Simulation summary

| Formula | System | Theory | Remark | Result |
|---|---|---|---|---|
| CoSi2(001)/Si(001) interface (sevenfold) with interstitial H | 1.69·10¹⁴ at./cm² | HSE | the contact is strongly strained; an idealized interface; the same calculation in r2SCAN failed its lab check | ΔE (interstitial in Si bulk minus main interface site) 2.14 eV; energy of an interstitial at the interface relative to the main interface site 0.00 eV; interstitial energy in the CoSi2 interior with respect to the main interface site 0.96 eV |
| copper interstitial at the interface between Al0.25Ga0.75N and the GaN(0001) substrate | 2.85·10¹⁴ at./cm² | HSE | - | interstitial energy in the GaN interior with respect to the main interface site 0.06 eV; energy of an interstitial at the interface relative to the main interface site 0.00 eV; interstitial energy in the Al0.25Ga0.75N interior with respect to the main interface site 0.05 eV |
| Cl as an interstitial at the interface of MoSi2(110) on Si(001) | 1.12×10¹⁴ per cm² | r²SCAN | another sort of site lies lower; an idealized interface; this method failed its lab check | ΔE (interstitial in Si bulk minus main interface site) 2.37 eV; energy of an interstitial at the interface relative to the main interface site 0.00 eV; ΔE_site (Si-substitutional, at interface, main interface site = 0) -0.36 eV; interstitial energy in the MoSi2 interior with respect to the main interface site 7.89 eV; dopant energy on the Si sublattice deep inside MoSi2, relative to the primary interface site 3.74 eV |
| manganese sitting on gallium or indium sites where the In0.25Ga0.75N layer meets the underlying GaN(0001) | 2.85·10¹⁴ at./cm² | HSE | a nearly equal site gives another shift | dopant energy on the Ga lattice site in the second In0.25Ga0.75N atomic layer from the interface, relative to the primary interface site 0.00 eV; dopant energy on the Ga sublattice deep inside In0.25Ga0.75N, relative to the primary interface site -0.03 eV |
| sevenfold CoSi2(001)/Si(001) interface with Sb substituted for Si | 1.69·10¹⁴ at./cm² | r²SCAN | a nearly equal site gives another shift; the contact is strongly strained; an idealized interface; this method failed its lab check | E(Si site, interior of Si) − E(main interface site) 0.64 eV; energy at the substitutional site in the seventh Si atomic layer relative to the main interface site 0.48 eV; energy at the substitutional site in the third Si atomic layer relative to the main interface site 0.06 eV; energy change on moving the impurity from the main interface site to a substitutional site in the second atomic layer of Si 0.23 eV; energy of the substitutional solute in the first atomic layer on the Si side, relative to the primary interface site 0.40 eV; dopant energy on the Si lattice site in the second CoSi2 atomic layer from the interface, relative to the primary interface site 0.00 eV |
| La in place of Ti at the interface of TiSi(101) on Si(001) | 1.69×10¹⁴ per cm² | HSE | another sort of site lies lower; an idealized interface; the same calculation in r2SCAN failed its lab check | E(Si site, 1st atomic layer of TiSi) − E(main interface site) -0.48 eV; E(Ti site, 1st atomic layer of TiSi) − E(main interface site) 0.00 eV; dopant energy on the Ti sublattice deep inside TiSi, relative to the primary interface site 1.37 eV |
| Te in place of As at the interface of Al0.25Ga0.75As on GaAs(001) | 1.56×10¹⁴ per cm² | HSE | - | dopant energy on the As sublattice deep inside GaAs, relative to the primary interface site 0.00 eV; energy on the As site in the fourth atomic layer of GaAs relative to the main interface site 0.00 eV; dopant energy on the As lattice site in the second GaAs atomic layer from the interface, relative to the primary interface site 0.00 eV; dopant energy on the As sublattice deep inside Al0.25Ga0.75As, relative to the primary interface site 0.01 eV |
| P impurity on a mixed (Ge,Si) site at the interface between CoSi2(001) and Si0.5Ge0.5(001) | 1.62·10¹⁴ at./cm² | r²SCAN | the contact is strongly strained; an idealized interface; this method failed its lab check | dopant energy on the Si sublattice deep inside Si0.5Ge0.5, relative to the primary interface site 1.19 eV; dopant energy on the Ge sublattice deep inside Si0.5Ge0.5, relative to the primary interface site 1.10 eV; energy for Ge-site substitution in the seventh Si0.5Ge0.5 atomic plane with respect to the main interfacial site 1.05 eV; energy of the impurity replacing Si in the third atomic layer of Si0.5Ge0.5 with respect to the main interface site 0.82 eV; E(Si site, 1st atomic layer of Si0.5Ge0.5) − E(main interface site) 0.33 eV; E(Ge site, 1st atomic layer of Si0.5Ge0.5) − E(main interface site) 0.26 eV |
| Al in place of Si at the interface of Ti3SiC2(0001) on 4H-SiC(0001) | 3.05×10¹⁴ per cm² | HSE | a lone dopant may differ; an idealized interface; the same calculation in r2SCAN failed its lab check on Si and Ge | E(X_Si, interior of 4H-SiC) − E(X, main interface site) 1.13 eV; relative energy of the substitutional impurity on the Si site in the third atomic layer of 4H-SiC, referenced to the main interface site 0.00 eV; dopant energy on the Si sublattice deep inside Ti3SiC2, relative to the primary interface site -0.29 eV |
| S_Ge or S_Si at the Si0.5Ge0.5/Si(111) interface | 1.95·10¹⁴ at./cm² | HSE | the alloy is an ordered stand-in | E(Si site, interior of Si) − E(main interface site) 0.08 eV; energy change on moving the impurity from the main interface site to a substitutional site in the second atomic layer of Si 0.00 eV; dopant energy on the Si sublattice deep inside Si0.5Ge0.5, relative to the primary interface site 0.17 eV |
| scandium substitution for nickel at the NiSi(010)/Si(001) interface | 1.69·10¹⁴ at./cm² | HSE | another sort of site lies lower; a lone dopant may differ; an idealized interface; the same calculation in r2SCAN failed its lab check | dopant energy on the Ni lattice site in the second NiSi atomic layer from the interface, relative to the primary interface site 0.00 eV; energy of the impurity replacing Si in the third atomic layer of NiSi with respect to the main interface site -0.36 eV; dopant energy on the Ni sublattice deep inside NiSi, relative to the primary interface site 1.76 eV |
| C54-TiSi2(111)/Si(001) interface with Al substituted for Si | 1.12·10¹⁴ at./cm² | HSE | an idealized interface; the same calculation in r2SCAN failed its lab check | E(Si site, interior of Si) − E(main interface site) 1.50 eV; energy at the substitutional site in the third Si atomic layer relative to the main interface site 0.62 eV; energy of the substitutional solute in the first atomic layer on the Si side, relative to the primary interface site 0.00 eV; energy change on moving the impurity from the main interface site to a substitutional Ti site in the second atomic plane of C54-TiSi2 -0.22 eV; site energy of the impurity at a bulk Si lattice site in C54-phase TiSi2 with respect to the main interface site 0.77 eV |